| Crystal | Space group | Theory | Result |
|---|---|---|---|
| K2Li2NpSe4 | C2/m | r2SCAN+rVV10 | magnitude of the Li quadrupole coupling constant 0.029 MHz; highest pure quadrupole resonance frequency of lithium 0.015 MHz |
| CsAuI2Br2 | P21/c | r2SCAN+rVV10 | magnitude of the I quadrupole coupling constant 1420 MHz; highest pure quadrupole resonance frequency of iodine 424 MHz; V$_{zz}$(Br) 57.7 ×10²¹ V/m²; EFG asymmetry parameter η at the Br site 0.12; magnitude of the Br quadrupole coupling constant 431 MHz; highest pure quadrupole resonance frequency of bromine 216 MHz |
| KCaZnBr5 | C2/c | r2SCAN+rVV10 | magnitude of the Ca quadrupole coupling constant 2.56 MHz; highest pure quadrupole resonance frequency of calcium 0.546 MHz; V$_{zz}$(Zn) -1.18 ×10²¹ V/m²; EFG asymmetry parameter η at the Zn site 0.55; magnitude of the Zn quadrupole coupling constant 3.48 MHz; highest pure quadrupole resonance frequency of zinc 0.991 MHz |
| AlMgC | R-3m, #166 | r2SCAN+rVV10 | magnitude of the Al quadrupole coupling constant 9.58 MHz; highest pure quadrupole resonance frequency of aluminum 2.87 MHz; V$_{zz}$(C) 1.30 ×10²¹ V/m²; EFG asymmetry parameter η at the C site 0.00 |
| GaAu$_{2}$CuSc$_{4}$ | R-3m, #166 | r2SCAN | magnitude of the Ga quadrupole coupling constant 1.78 MHz; highest pure quadrupole resonance frequency of gallium 0.889 MHz |
| Zr4NiN2 | Cmcm | r2SCAN | magnitude of the N quadrupole coupling constant 0.135 MHz; highest pure quadrupole resonance frequency of nitrogen 0.106 MHz |
| GaAu$_{2}$Sr$_{2}$ | C2/c, #15 | r2SCAN | magnitude of the Ga quadrupole coupling constant 4.21 MHz; highest pure quadrupole resonance frequency of gallium 2.33 MHz |
| TaNb4Ga3 | I4/mcm | r2SCAN | magnitude of the Nb quadrupole coupling constant 12.0 MHz; highest pure quadrupole resonance frequency of niobium 1.93 MHz |
| Pd$_{8}$La$_{2}$B | Amm2, #38 | r2SCAN | magnitude of the B quadrupole coupling constant 0.939 MHz; highest pure quadrupole resonance frequency of boron 0.511 MHz |
| BaLi$_{2}$S$_{2}$ | I4/mmm, #139 | r2SCAN | magnitude of the Ba quadrupole coupling constant 4.45 MHz; highest pure quadrupole resonance frequency of barium 2.22 MHz; V$_{zz}$(S) -0.51 ×10²¹ V/m²; EFG asymmetry parameter η at the S site 0.00; magnitude of the S quadrupole coupling constant 0.858 MHz; highest pure quadrupole resonance frequency of sulfur 0.429 MHz |
| Bi$_{4}$ZrScCa$_{2}$ | P2/m, #10 | r2SCAN+rVV10 | magnitude of the Zr quadrupole coupling constant 6.38 MHz; highest pure quadrupole resonance frequency of zirconium 1.70 MHz |
| InZn$_{2}$Au$_{2}$Ca | P-3m1, #164 | r2SCAN | magnitude of the Zn quadrupole coupling constant 22.0 MHz; highest pure quadrupole resonance frequency of zinc 6.59 MHz |
| K$_{2}$Rb$_{2}$F$_{5}$ | Cmce, #64 | r2SCAN | magnitude of the K quadrupole coupling constant 2.08 MHz; highest pure quadrupole resonance frequency of potassium 1.04 MHz |
| RbVO$_{6}$HP | Pbca, #61 | r2SCAN | magnitude of the V quadrupole coupling constant 7.51 MHz; highest pure quadrupole resonance frequency of vanadium 1.58 MHz; V$_{zz}$(H) 2.27 ×10²¹ V/m²; EFG asymmetry parameter η at the H site 0.12; magnitude of the H quadrupole coupling constant 0.157 MHz; highest pure quadrupole resonance frequency of hydrogen 0.123 MHz |
| BaGeSi$_{3}$O$_{9}$ | P-6c2, #188 | r2SCAN | magnitude of the Ge quadrupole coupling constant 4.03 MHz; highest pure quadrupole resonance frequency of germanium 0.671 MHz; V$_{zz}$(Si) 3.02 ×10²¹ V/m²; EFG asymmetry parameter η at the Si site 0.51 |
| SrBi2IrO6 | P21/c | r2SCAN | magnitude of the Bi quadrupole coupling constant 398 MHz; highest pure quadrupole resonance frequency of bismuth 62.3 MHz |
| Zn$_{2}$K$_{3}$HF$_{6}$ | I4/mmm, #139 | r2SCAN | magnitude of the H quadrupole coupling constant 0.068 MHz; highest pure quadrupole resonance frequency of hydrogen 0.051 MHz |
| Zn2InGa6 | P4/mmm | r2SCAN | magnitude of the In quadrupole coupling constant 118 MHz; highest pure quadrupole resonance frequency of indium 19.7 MHz |
| TaV2Sn | P4/mmm | r2SCAN | magnitude of the V quadrupole coupling constant 7.63 MHz; highest pure quadrupole resonance frequency of vanadium 1.62 MHz; V$_{zz}$(Sn) 6.10 ×10²¹ V/m²; EFG asymmetry parameter η at the Sn site 0.00 |
| RbBa2NpS5 | Immm | r2SCAN+rVV10 | magnitude of the Ba quadrupole coupling constant 38.8 MHz; highest pure quadrupole resonance frequency of barium 19.6 MHz |
| ZnCuP$_{2}$O$_{7}$ | P2$_{1}$/c, #14 | r2SCAN+U | magnitude of the Zn quadrupole coupling constant 14.0 MHz; highest pure quadrupole resonance frequency of zinc 4.15 MHz |
| NaCaMn$_{2}$H$_{2}$P$_{3}$O$_{12}$ | C2/c, #15 | r2SCAN+U | magnitude of the Ca quadrupole coupling constant 2.28 MHz; highest pure quadrupole resonance frequency of calcium 0.489 MHz; V$_{zz}$(Mn) 2.15 ×10²¹ V/m²; EFG asymmetry parameter η at the Mn site 0.59; magnitude of the Mn quadrupole coupling constant 17.1 MHz; highest pure quadrupole resonance frequency of manganese 4.85 MHz |
| NbKRbF$_{6}$ | P-31c, #163 | r2SCAN | magnitude of the K quadrupole coupling constant 3.27 MHz; highest pure quadrupole resonance frequency of potassium 1.63 MHz; V$_{zz}$(Nb) -9.77 ×10²¹ V/m²; EFG asymmetry parameter η at the Nb site 0.00; magnitude of the Nb quadrupole coupling constant 75.6 MHz; highest pure quadrupole resonance frequency of niobium 12.6 MHz |
| NaInGe2O6 | C2/c | r2SCAN | magnitude of the In quadrupole coupling constant 301 MHz; highest pure quadrupole resonance frequency of indium 50.0 MHz; V$_{zz}$(Ge) -11.8 ×10²¹ V/m²; EFG asymmetry parameter η at the Ge site 0.68; magnitude of the Ge quadrupole coupling constant 56.1 MHz; highest pure quadrupole resonance frequency of germanium 8.98 MHz |
| InBiS | Pnma, #62 | r2SCAN+rVV10 | magnitude of the In quadrupole coupling constant 254 MHz; highest pure quadrupole resonance frequency of indium 42.2 MHz; V$_{zz}$(S) -6.35 ×10²¹ V/m²; EFG asymmetry parameter η at the S site 0.08; magnitude of the S quadrupole coupling constant 10.7 MHz; highest pure quadrupole resonance frequency of sulfur 5.34 MHz |
| Ta2Co3Ga | P63/mmc | r2SCAN | magnitude of the Co quadrupole coupling constant 25.2 MHz; highest pure quadrupole resonance frequency of cobalt 5.40 MHz; V$_{zz}$(Ga) -0.29 ×10²¹ V/m²; EFG asymmetry parameter η at the Ga site 0.00; magnitude of the Ga quadrupole coupling constant 1.22 MHz; highest pure quadrupole resonance frequency of gallium 0.608 MHz |
| CrNaAsO | Pmma, #51 | r2SCAN | magnitude of the Cr quadrupole coupling constant 29.9 MHz; highest pure quadrupole resonance frequency of chromium 15.3 MHz; V$_{zz}$(As) -12.1 ×10²¹ V/m²; EFG asymmetry parameter η at the As site 0.86; magnitude of the As quadrupole coupling constant 91.0 MHz; highest pure quadrupole resonance frequency of arsenic 50.8 MHz |
| NaBaPuCl6 | P-31c | r2SCAN+U | magnitude of the Ba quadrupole coupling constant 2.28 MHz; highest pure quadrupole resonance frequency of barium 1.14 MHz; V$_{zz}$(Cl) 3.96 ×10²¹ V/m²; EFG asymmetry parameter η at the Cl site 0.74; magnitude of the Cl quadrupole coupling constant 7.82 MHz; highest pure quadrupole resonance frequency of chlorine 4.25 MHz |
| LiBaB3S6 | Cc | r2SCAN | magnitude of the Ba quadrupole coupling constant 23.8 MHz; highest pure quadrupole resonance frequency of barium 13.2 MHz |
| Ru$_{2}$CaPN | Cmcm, #63 | r2SCAN | magnitude of the Ru quadrupole coupling constant 69.6 MHz; highest pure quadrupole resonance frequency of ruthenium 18.6 MHz; V$_{zz}$(P) -0.92 ×10²¹ V/m²; EFG asymmetry parameter η at the P site 0.08; V$_{zz}$(N) 1.45 ×10²¹ V/m²; EFG asymmetry parameter η at the N site 0.95 |
| MgAlO$_{5}$P | P2$_{1}$/c, #14 | r2SCAN | magnitude of the Al quadrupole coupling constant 5.67 MHz; highest pure quadrupole resonance frequency of aluminum 1.67 MHz; V$_{zz}$(P) 1.61 ×10²¹ V/m²; EFG asymmetry parameter η at the P site 0.03 |
| Zn$_{2}$Pd$_{2}$MgSr | P-3m1, #164 | r2SCAN | magnitude of the Mg quadrupole coupling constant 4.19 MHz; highest pure quadrupole resonance frequency of magnesium 1.26 MHz; V$_{zz}$(Pd) 2.16 ×10²¹ V/m²; EFG asymmetry parameter η at the Pd site 0.00; magnitude of the Pd quadrupole coupling constant 34.4 MHz; highest pure quadrupole resonance frequency of palladium 10.3 MHz |